1. Ge(001)-(2×1) with all other surface sites capped by H, reaction I* + H* → HI(g) (recombinative desorption) at the two atoms of one dimer (Ge-I and Sn-H), surface cell area 2.56 nm²: transition-state theory on RPBE//r²SCAN+rVV10 (remark: r2SCAN+rVV10 missed its lab check on barriers; the products lie above the transition state) log10 of the rate constant of crossing the barrier in s⁻¹ (300 °C) 2.4, log10 of the rate constant of crossing the barrier in s⁻¹ (400 °C) 4.0, log10 of the rate constant of crossing the barrier in s⁻¹ (500 °C) 5.3
2. TaN [P-6m2], free-standing 1.3 nm thick (0001) film, 9 atomic layers, both faces Ta-terminated, with 6.7 Cl atoms/nm² adsorbed in an ordered layer on the top face, 300 K, current along [11-20], by projection on atomic spheres: DFT-r2SCAN (remark: a slightly lower magnetic state may exist; the adsorbed atoms are so close that they probably repel and overlap) share of the ballistic conductance (on the adsorbed Cl) 0.2 %, share of the ballistic conductance (layer 1 from the top, Ta) 5.9 %, share of the ballistic conductance (layer 2 from the top, N) 0.6 %, share of the ballistic conductance (layer 3 from the top, Ta) 2.5 %, share of the ballistic conductance (layer 4 from the top, N) 0.2 %, share of the ballistic conductance (layer 5 from the top, Ta) 2.9 %
3. beta-gallium(III) oxide, magnesium–sulfur complex (Mg_Ga–S_O), charge state +1, Ga site with 6 O neighbours at 1.94–2.07 Å and O site with 3 Ga neighbours at 1.84–1.94 Å: DFT-r2SCAN (remark: such values missed their lab check, which had only other elements) initial-state Ga 2p binding-energy shift from the perfect crystal (one atom 5.6 Å from the defect's centre) 0.84 eV
4. transition state no. 3 for aqueous Si-Ge bond cleavage of the SiGe cluster model Si(GeH3)3-GeH3 by OH⁻ together with a N(CH3)4⁺ ion, 3 further explicit waters, etchant at 1 mol/L, its parts already together, associative path; at this point: H transfer: B3LYP-D4/C-PCM Si-Ge distance (bond to the leaving group) 4.154 Å, magnitude of the imaginary frequency 1375 cm-1
5. fluorinated wurtzite ZnO(10-10), with 11.9 F per nm², Cl atom (bonded to Hf; Cl-Hf 2.41 Å) of intact adsorbed HfCl4, coverage 0.75 per nm²: HSE06 ΔSCF on r²SCAN+rVV10 geometries (remark: not checked against measurements; the surface is metastable, as it has a lower form; at best metastable, as a reacted form is lower; a bond of the surface opens) core-level Cl 2p3/2 binding-energy shift (relative to Cl bonded to Hf in gaseous HfCl4) -0.38 eV
6. a Si vacancy near the interface of SiO2 on Si(111), 3.8 Å into the Si from interface 2, at a site bonded to 4 Si: HISS (remark: one site in one model; a nearby site is lower; a lower state of another sort isn't counted; includes a wider rearrangement of the stack; the defect moves or rebonds away from this site; the same calculation in HSE06 missed its lab check) effective correlation energy U (charge 0) 1.69 eV, effective correlation energy U (charge -1) 0.15 eV
7. slab model of the tetragonal Hf0.5Zr0.5O2 (001) surface (P42/nmc, free-standing, 8 cation layers), orientation referred to a 3.6 Å × 3.6 Å × 5.2 Å cell, cation planes alternately Hf and Zr, 2 surface O per 26 Å² on each face replaced with 2 F apiece: HSE06 on r²SCAN+rVV10 geometries (remark: this method missed its lab check; it may have no barrier to the lower form; only metastable; the k-mesh can miss a band edge) ionisation energy (from the bulk band edge, face with the higher vacuum level) 9.59 eV, ionisation energy (from the bulk band edge, face with the lower vacuum level) 9.55 eV
8. Re [P63/mmc], In migration by the vacancy mechanism, on Re's site, paired with a vacancy of Re: DFT-r2SCAN Bader charge of In (in the lowest state) 0.31 e, magnetic moment of In (in the lowest state) 0 μB, relaxation volume (in the lowest state) -0.3 Å³, shortest In-Re distance (in the lowest state) 2.77 Å
9. a-In–Ga–Zn–O with cation ratio In:Ga:Zn = 1:2:1, O atom (bonded to 1 In and 2 Ga; 2.86 Å from the defect) at interstitial H (charge -1; as H on metal; nearest metals Ga at 1.6 Å, Zn at 2.6 Å, Ga at 2.8 Å, Zn at 2.9 Å and In at 3.0 Å): DFT-r2SCAN (remark: not checked against measurements; a learned potential made the glass; usually not the lowest form at this charge; includes a lasting rearrangement of the glass; without the cell's charged background, about 0.2 eV higher per unit of positive charge; with the core hole its sign may differ) initial-state O 1s binding-energy shift (relative to its element's mean in the defect-free film) -0.18 eV, initial-state O 1s binding-energy shift (relative to the same atom without the defect) -0.10 eV
10. a-In–Ga–Zn–O with cation ratio In:Ga:Zn = 2:1:1, 18 Ga atoms, non-defective cell, melt-quench realization 8: HSE06 on r²SCAN geometries (remark: such values missed their lab check; a learned potential made the glass) mean size of the quadrupole coupling C_Q of ⁷¹Ga (over all) 18.2 MHz, mean size of the quadrupole coupling C_Q of ⁷¹Ga (over the 11 bonded to 4 O) 19.1 MHz, mean size of the quadrupole coupling C_Q of ⁷¹Ga (over the 7 bonded to 5 O) 16.8 MHz
11. amorphous gallium zinc oxide with an atomic Ga:Zn ratio of 1:1, Zn atom (neighbours O at 1.86, 1.92, 2.05 and 2.28 Å; nearest metal Ga at 2.73 Å; 1.53 Å from the defect) at an O vacancy (charge +2; the missing O was bonded to 2 Ga and 1 Zn; nearest metals Zn at 1.5 Å, Ga at 2.1 Å, Ga at 2.9 Å, Zn at 3.1 Å and Ga at 3.3 Å): HSE06 on r²SCAN geometries (remark: such values missed their lab check; a learned potential made the glass; includes a lasting rearrangement of the glass; the sign means little, as η is near 1) quadrupole coupling C_Q of ⁶⁷Zn 35.2 MHz, field-gradient asymmetry η 0.94
12. a-In–Ga–Zn–O with cation ratio In:Ga:Zn = 1:4:1, Ga atom (bonded to 4 O; 3.54 Å from the defect) at an O vacancy holding one H (charge +1; as H on metal; the missing O was bonded to 2 Ga and 1 Zn; nearest metals Ga at 1.7 Å, Ga at 2.2 Å, Zn at 2.7 Å, Ga at 2.9 Å and Ga at 3.5 Å): DFT-r2SCAN (remark: such values missed their lab check; a learned potential made the glass; the sign means little, as η is near 1) quadrupole coupling C_Q of ⁷¹Ga 17.2 MHz, field-gradient asymmetry η 0.97